| Formula | Symmetry | Functional | Remark | Result |
|---|---|---|---|---|
| NiSi | Pnma | RPBE on rescaled r2SCAN geometries | - | bulk density of states at the Fermi energy 0.276 states/(eV atom) |
| the reaction HCN* → CN* + H* on Si-terminated Mo3Si(110) | - | r2SCAN+rVV10//rev-vdW-DF2 | not checked against measurements | ΔE_rxn (species adsorbed separately) 0.73 eV |